DFT results

## Mg₄SeO₃ [Pm-3m]
PET-OMAD-S (machine-learned potential) results
GH: 75.49 GPa
E_VRH: 184.1 GPa
highest Gamma-point phonon wavenumber of the calculated cell: 552.3 cm^-1
VRH Poisson's ratio: 0.219
polycrystalline longitudinal elastic wave velocity vl: 7.533 km/s
vt (polycrystal): 4.518 km/s

## ZrKCsF₆ [P312]
r²SCAN results
GH: 6.42 GPa
E_VRH: 17.04 GPa
VRH Poisson's ratio: 0.326
polycrystalline longitudinal elastic wave velocity vl: 2.877 km/s
vt (polycrystal): 1.462 km/s

## Ga₄SrBaO₈ [P-31m]
GGA-PBEsol results
GH: 37.78 GPa
E_VRH: 100.5 GPa
single-crystal elastic constant C11: 156.9 GPa
single-crystal elastic constant C12: 97.72 GPa
single-crystal elastic constant C13: 60.30 GPa

## GaAg₂BSe₄ [I-4]
PET-OMAD-S (machine-learned potential) results
GH: 17.23 GPa
E_VRH: 47.61 GPa
single-crystal elastic constant C11: 91.76 GPa
single-crystal elastic constant C12: 59.94 GPa
single-crystal elastic constant C13: 57.49 GPa
single-crystal elastic constant C33: 75.16 GPa

## Nb2S5 [C2/m]
MACE-MPA-0 (machine-learned potential) results
remark: doubtful: it relaxed to a cell whose proportions differ from the given one's by over 8%
GH: 10.06 GPa
E_VRH: 26.76 GPa
VRH Poisson's ratio: 0.330
polycrystalline longitudinal elastic wave velocity vl: 3.834 km/s
vt (polycrystal): 1.932 km/s
Debye temperature from elastic wave velocities: 206.5 K

## BaMgAg2Al [I-4m2]
PET-MAD-S 1.6 (machine-learned potential) results
GH: 15.82 GPa
E_VRH: 42.67 GPa
single-crystal elastic constant C11: 66.00 GPa
single-crystal elastic constant C12: 32.65 GPa
single-crystal elastic constant C13: 41.18 GPa
single-crystal elastic constant C33: 60.05 GPa

## InAg₂Au [I4/mmm]
MACE-MPA-0 (machine-learned potential) results
GH: 19.25 GPa
E_VRH: 53.72 GPa
single-crystal elastic constant C11: 101.3 GPa
single-crystal elastic constant C12: 85.53 GPa
single-crystal elastic constant C13: 71.97 GPa
single-crystal elastic constant C33: 109.9 GPa

## WTiSi₂ [Pmn2₁]
GGA-PBEsol results
GH: 103.5 GPa
E_VRH: 262.7 GPa
VRH Poisson's ratio: 0.269
polycrystalline longitudinal elastic wave velocity vl: 6.253 km/s
vt (polycrystal): 3.513 km/s
Debye temperature from elastic wave velocities: 480.0 K

## CaAg₂SiSSe₃ [Cm]
PET-OMat-S (machine-learned potential) results
GH: 9.98 GPa
E_VRH: 27.72 GPa
VRH Poisson's ratio: 0.388
polycrystalline longitudinal elastic wave velocity vl: 3.528 km/s
vt (polycrystal): 1.508 km/s
Debye temperature from elastic wave velocities: 171.0 K

## Zn₂PdBaSi [I4mm]
PET-OMat-S (machine-learned potential) results
GH: 23.10 GPa
E_VRH: 61.60 GPa
single-crystal elastic constant C11: 94.47 GPa
single-crystal elastic constant C12: 29.60 GPa
single-crystal elastic constant C13: 54.43 GPa
single-crystal elastic constant C33: 95.95 GPa

## PtPd [Pmmn]
PET-OMAD-S (machine-learned potential) results
GH: 47.70 GPa
E_VRH: 134.1 GPa
VRH Poisson's ratio: 0.406
polycrystalline longitudinal elastic wave velocity vl: 4.202 km/s
vt (polycrystal): 1.675 km/s
Debye temperature from elastic wave velocities: 230.5 K

## PbPd₂Mn [Fm-3m]
MACE-MPA-0 (machine-learned potential) results
GH: 16.19 GPa
E_VRH: 46.25 GPa
single-crystal elastic constant C11: 109.2 GPa
single-crystal elastic constant C12: 105.9 GPa
single-crystal elastic constant C44: 46.30 GPa
VRH Poisson's ratio: 0.428

## Ni₅Co [P-6m2]
PET-OMat-S (machine-learned potential) results
GH: 82.73 GPa
E_VRH: 217.8 GPa
single-crystal elastic constant C11: 329.0 GPa
single-crystal elastic constant C12: 146.3 GPa
single-crystal elastic constant C13: 116.9 GPa
single-crystal elastic constant C33: 361.0 GPa

## W2Co6AlCu3 [I4mm]
PET-OMat-S (machine-learned potential) results
GH: 81.33 GPa
E_VRH: 212.6 GPa
highest Gamma-point phonon wavenumber of the calculated cell: 315.4 cm^-1
ΔE_mix vs. P4/mmm WCo₃Al₂ and P4/mmm WCo₃Cu₂: 6.951 meV per atom
VRH Poisson's ratio: 0.307
polycrystalline longitudinal elastic wave velocity vl: 5.199 km/s

## Mo2IrNi [Pmmm]
MACE-MPA-0 (machine-learned potential) results
GH: 115.9 GPa
E_VRH: 304.3 GPa
VRH Poisson's ratio: 0.312
polycrystalline longitudinal elastic wave velocity vl: 5.694 km/s
vt (polycrystal): 2.974 km/s
Debye temperature from elastic wave velocities: 410.8 K

## monoclinic wolframite NbScO₄
r²SCAN results
GH: 69.20 GPa
E_VRH: 183.9 GPa
VRH Poisson's ratio: 0.329
polycrystalline longitudinal elastic wave velocity vl: 7.539 km/s
vt (polycrystal): 3.804 km/s
Debye temperature from elastic wave velocities: 559.6 K

## ZnCaSi [P4/nmm]
PET-OMAD-S (machine-learned potential) results
GH: 37.62 GPa
E_VRH: 92.91 GPa
single-crystal elastic constant C11: 109.8 GPa
single-crystal elastic constant C12: 26.22 GPa
single-crystal elastic constant C13: 39.96 GPa
single-crystal elastic constant C33: 93.83 GPa

## Zn₆MgO₇ [R3m]
PET-OMat-S (machine-learned potential) results
GH: 42.54 GPa
E_VRH: 114.7 GPa
single-crystal elastic constant C11: 199.7 GPa
single-crystal elastic constant C12: 97.28 GPa
single-crystal elastic constant C13: 81.89 GPa
single-crystal elastic constant C33: 212.4 GPa

## Ba₃S₂Se [P-3m1]
PET-MAD-S 1.6 (machine-learned potential) results
GH: 26.46 GPa
E_VRH: 65.90 GPa
single-crystal elastic constant C11: 76.73 GPa
single-crystal elastic constant C12: 23.23 GPa
single-crystal elastic constant C13: 29.55 GPa
single-crystal elastic constant C33: 69.88 GPa

## ScZn₂NO₂ [Cmc2₁]
MACE-MPA-0 (machine-learned potential) results
GH: 31.65 GPa
E_VRH: 86.73 GPa
VRH Poisson's ratio: 0.370
polycrystalline longitudinal elastic wave velocity vl: 5.652 km/s
vt (polycrystal): 2.567 km/s
Debye temperature from elastic wave velocities: 368.6 K

## PtPdZr₄Si₄ [C2/m]
PET-OMat-S (machine-learned potential) results
GH: 87.12 GPa
E_VRH: 217.8 GPa
highest Gamma-point phonon wavenumber of the calculated cell: 416.2 cm^-1
ΔE_mix vs. Immm Zr₂PtSi₂ and Immm Zr₂PdSi₂: -0.217 meV per atom
VRH Poisson's ratio: 0.250
polycrystalline longitudinal elastic wave velocity vl: 5.885 km/s

## Cs₂SiCl₅I [I4mm]
PET-MAD-S 1.6+D3(BJ) (machine-learned potential) results
GH: 7.74 GPa
E_VRH: 19.39 GPa
single-crystal elastic constant C11: 26.81 GPa
single-crystal elastic constant C12: 6.43 GPa
single-crystal elastic constant C13: 9.61 GPa
single-crystal elastic constant C33: 15.56 GPa

## Ga₂Al₃ScN₆ [P3m1]
MACE-MPA-0+D3(BJ) (machine-learned potential) results
GH: 75.91 GPa
E_VRH: 198.6 GPa
single-crystal elastic constant C11: 311.9 GPa
single-crystal elastic constant C12: 117.2 GPa
single-crystal elastic constant C13: 97.22 GPa
single-crystal elastic constant C33: 304.1 GPa

## AuKO₂ [C2/m]
SevenNet-0+D3(BJ) (machine-learned potential) results
GH: 17.22 GPa
E_VRH: 45.98 GPa
VRH Poisson's ratio: 0.335
polycrystalline longitudinal elastic wave velocity vl: 3.269 km/s
vt (polycrystal): 1.627 km/s
Debye temperature from elastic wave velocities: 210.9 K